According to LAK on r2SCAN geometries, an In atom (neighbours O at 2.11, 2.15, 2.18, 2.21, 2.21 and 2.24 Å; nearest metal Ga at 2.94 Å; 4.65 Å from the defect) at an O vacancy (charge +1; the missing O was bonded to 2 Ga and 3 Zn; nearest metals Ga at 1.6 Å, Zn at 2.3 Å, Zn at 2.4 Å, Ga at 2.4 Å and Zn at 2.4 Å) in a-InGaZnO4 (low density, 5.53 g/cc) (remark: a learned potential made the glass; this form is never the stable one in HSE06) has a net s spin on the atom (in its PAW sphere) of 0.003 electrons, a net p spin on the atom (in its PAW sphere) of 0.001 electrons and a net d spin on the atom (in its PAW sphere) of 0.001 electrons.